According to DFT (r2SCAN), the defect complex of Mn_Al with off-centre C_Ni in AlNi (space group Pm3̄m, no. 221) (CsCl-type structure, 108-site supercell, pair separation 3.78 Å, ideal site separation 4.75 Å, 1 shared host neighbour(s), C coordinated by 1 Ni and 4 Al) (remark: not checked against measurements; the lone C has another site of nearly the same energy; may include binding to the vacancy beside C) has a binding energy (positive for attraction) of -0.010 eV.
According to RPBE on rescaled r2SCAN geometries, the Ag_Cu-B_i pair in Cu (space group Fm3̄m, no. 225) (periodic simulation cell of 108 sites) (remark: not checked against measurements; the lone B has another site of nearly the same energy) has a binding energy Eb in the most energetically favorable arrangement identified (positive values indicate attraction) of 0.080 eV.